Calculated properties

(0 0 1)-oriented FeZn2 surface [Cmcm], 10.5 Å thick
functional: HSE06 hybrid DFT
electronic density of states near the Fermi level (within about 0.2 eV): 0.330 states/eV per atom
largest single-site spin moment (m_max): 3.282 μ_B